r2SCAN meta-GGA predicts that tetragonal HfNiIrGa (I$\bar{4}$m2) has a mean interband ε2 from 800 to 2500 nm of 31.